LDA run on Cs2F6NaRh (space group Fm-3m, No. 225) finished: volume = 15 Å³/atom
GGA-PBEsol run on AgCu2Ir (space group P2/m, No. 10) finished: mean distance from the Ir site to its 12 nearest neighbours = 2.675 Å
LDA run on vanadium disulfide (space group Fmm2, No. 42) finished: magnetic moment = 0.0 μB/atom
r2SCAN+SOC run on AgBaGa2 (space group Cmcm, No. 63) finished: density of states within about 0.2 eV of the Fermi level = 0.450 states/eV per atom
r²SCAN run on CoTa3W2 (space group Cmmm, No. 65), in the unit cell of Ta3W2Mo finished: density of states within about 0.4 eV of the Fermi level = 0.670 states/eV per atom, spin polarisation near the Fermi level = 22.52 %, largest spin moment on one atom = 1.577 μB
WC run on Ca2O8Pb3 (space group C2/m, No. 12) finished: theoretical band gap = 1.3 eV
HSE06+D3(BJ) run on C6H4BCl3N2Se (space group C2/m, No. 12), under an applied pressure of 3 GPa finished: theoretical smallest direct gap = 2.171 eV
SevenNet-l3i5 (machine-learned potential) run on GeNTi2 (space group P63/mmc, No. 194) finished: formation energy = -1.3 eV/atom
SOGGA run on Co2GaZr (space group Fm-3m, No. 225), in the unit cell of ZrPd2Ga finished: density of states within about 0.2 eV of the Fermi level = 0.503 states/eV per atom, mean Fermi velocity = 3.239 10⁵ m/s, spin polarisation near the Fermi level = 61.67 %, largest spin moment on one atom = 0.691 μB
revTPSS run on As2BIn4P3 (space group Imm2, No. 44) finished: onset of strong absorption (10 per μm) = 1.788 eV, reflectance at 589 nm = 41.30 %, refractive index at 589 nm = 4.326, extinction coefficient at 589 nm = 1.054, refractive index at 193 nm = 1.166, extinction coefficient at 193 nm = 2.442
GGA-PBEsol run on yttrium nickel borocarbide (space group I4/mmm, No. 139), sheared by +4.5% between the [001] and [100] axes finished: density of states within about 0.2 eV of the Fermi level = 0.476 states/eV per atom, energy relative to the unstrained cell = 4.174 meV/atom, shear stress = 2.825 GPa
r²SCAN run on CuMnNaSe2 (space group Cm, No. 8) finished: volume = 21 Å³/atom
vdW-DF-cx run on PbAs (space group P63/mmc) (remark: doubtful: it includes the strain energy of another functional's geometry) finished: energy relative to the C2/m structure = 0.87 meV/atom
HSE run on Co2PdPt (space group P4/mmm, No. 123), uniaxial strain ε = -1% along [001] finished: theoretical band gap = 0.0 eV
HSEsol run on HfTa (space group Pm-3m, No. 221), biaxially strained by -2.25% in the (001) plane, cell otherwise fixed finished: lowest optical phonon at the zone centre (negative if imaginary) = 149.0 cm⁻¹
SOGGA11 run on MoNb2Si3Ge3 (space group C2) finished: volume = 15 Å³/atom